Simulation summary

Q: What does r²SCAN+U+V (U and V by linear response) give for Li$_{4}$Fe$_{3}$CrO$_{8}$ [R$\bar{3}$m, No. 166] (element: Fe)?
A: The band gap by r2SCAN+U+V is 2.79 eV.

Task: estimate the r²SCAN+U+V (U and V by linear response) result for Al$_{2}$Cr$_{2}$S$_{5}$ [P1, No. 1] (element: Cr).
Answer: band gap by r2SCAN+U+V 1.40 eV

Task: estimate the r²SCAN+U+V (U and V by linear response) result for CuMn$_{2}$F$_{6}$ [P2$_{1}$/c, No. 14] (element: Mn).
Answer: band gap by r2SCAN+U+V 3.27 eV

Task: estimate the r²SCAN+U+V (U and V by linear response) result for FeCl2 [Pnnm] (element: Fe).
Answer: band gap by r2SCAN+U+V 4.95 eV

Q: What does r²SCAN+U+V (U and V by linear response) give for Mn$_{2}$FeF$_{6}$ [P4$_{2}$/mnm, No. 136] (element: Fe)?
A: The band gap by r2SCAN+U+V is 4.15 eV.

Q: What does r²SCAN+U+V (U and V by linear response) give for CuNiBr$_{4}$ [Pc, No. 7] (element: Cu)?
A: The band gap by r2SCAN+U+V is 1.20 eV.

Task: estimate the r²SCAN+U+V (U and V by linear response) result for V3Re2F15 [C2] (element: V).
Answer: band gap by r2SCAN+U+V 2.09 eV

Task: estimate the r²SCAN+U+V (U and V by linear response) result for α-LiFePO$_{4}$ (element: Fe).
Answer: band gap by r2SCAN+U+V 5.51 eV

Q: What does r²SCAN+U+V (U and V by linear response) give for K2NiF5 [P4/mmm] (element: Ni)?
A: The band gap by r2SCAN+U+V is 2.79 eV.